Simulation summary

Within r2SCAN, Zr4NiPtGe2Si2 [Cm] is found to have an E_f of -0.98 eV per atom.
Within r2SCAN+D3(BJ), substitutional S on the N site in InNZr₂ [P6₃/mmc] (1 in 8) is found to have a density of states within about 0.4 eV of the Fermi energy of 0.389 states/eV per atom.
CoRuPt2Ni3 [Imm2] was studied in PBEsol+DMFT, where its calculated E_gap equals 0.00 eV.
Ge substituting for Bi (site 2 of 5) in Bi5SbS4Te5 [Cm] (20% Ge) was studied in r2SCAN+D3(BJ), where its cell parameter a equals 19.68 Å, its lattice parameter b equals 4.161 Å, its cell length c equals 14.09 Å, its ⟨d⟩ from the doped site to its 6 NNs equals 2.922 Å and its change in average atomic volume equals -4.602 %.
Within PBEsol, Co substituting for Ni in Tb2NiAs2 [P63/mmc] (1 in 6) is found to have a cell parameter a of 4.059 Å, a cell length c of 13.96 Å, a ⟨d⟩ from the doped site to its 3 NNs of 2.341 Å and a change in average atomic volume of -0.258 %.
When PdTe (P63/mmc) is measured, the formation enthalpy is -39 kJ/mol (298 K). Within r2SCAN+rVV10, kotulskite (PdTe) (remark: doubtful: it includes the strain energy of another functional's geometry) is found to have an E_f of -0.36 eV per atom.
A neutral N vacancy (next to 3 Hf, 1 Nb and 2 Ti) in Hf₂N₄NbTi [I4̄m2] (32-atom cell, from the pure elements) was studied in PBEsol (remark: doubtful), where its formation energy E_f equals 2.84 eV.
A (1 1 0)-oriented surface of beta-Ni₂O₇P₂ (14.9 Å film) was studied in vdW-DF-cx (remark: not the ground state), where its electron affinity (EA) equals 5.87 eV.
A neutral Hf vacancy in Ti2HfNb2C5 [R3m] (40-atom cell) was studied in HISS, where its density of states within about 0.4 eV of the Fermi energy equals 0.193 states/eV per atom.
A neutral Al vacancy (site 1 of 2) in Al₂As₄BGa [R3m] (32-atom cell, from the pure elements) was studied in LDA (remark: doubtful: it includes the strain energy of another functional's geometry), where its formation energy E_f equals 3.56 eV.
A (1 1 0)-oriented surface of Ag₂CuMg [Fm3̄m] (8.9 Å film) was studied in r2SCAN, where its mean nearest-neighbour distance equals 2.683 Å, its slab thickness between the outermost nuclei equals 7.162 Å and its shortest interatomic distance equals 2.624 Å.
Cu₄GeP₃Sr₂ [P4̄m2] was studied in r2SCAN+SOC, where its density of states within about 0.4 eV of the Fermi energy equals 0.290 states/eV per atom.
Within PBEsol, substitutional Al on the Mg site in Cd₃MgO₆Zn₂ [R3] (1 in 4) is found to have a calculated largest spacing between adjacent energy levels near the Fermi level of 0.209 eV and a calculated energy gap between occupied and unoccupied states of 0.000 eV.
The (001) surface of MgS2 [Pa-3] (15.2 Å film) was studied in mTASK, where its ionisation energy equals 5.80 eV.
Within HSE06, neutral interstitial Ag in AgFPbSe [P4/nmm] (32-atom cell, from the pure elements) (remark: doubtful: it includes the strain energy of another functional's geometry) is found to have a formation energy E_f of 2.77 eV.
A (0 1 0)-oriented surface of AgFrS [Cmcm] (13.7 Å film) was studied in HSE06, where its ionisation energy equals 4.10 eV.